{"compound": "RuV11", "space_group": "#12", "system": "Fe substitutional on vanadium (site 3 of 5), 1 in every 22 substituted", "method": "DFT (LDA)", "D(E) averaged from about 0.4 eV below to about 0.4 eV above EF [states/eV per atom]": 1.173}
{"compound": "In3Sc2", "space_group": "#83", "system": "neutral In-on-Sc antisite defect, supercell size: 30 atoms, chemical potential limit: Sc-rich", "method": "r²SCAN+SOC", "remark": "doubtful: it includes the strain energy of another functional's geometry", "formation energy E_f [eV]": 2.26}